Simulation summary

Formula & System & Functional & Hirshfeld spin population of the methanethiolate ligand \\
\hline
gaseous Zr(NMe2)3(SMe)⁻ & doublet, anion of: tris(dimethylamido)(methanethiolato)zirconium & ωB97X-D3(BJ) & 0.12 \\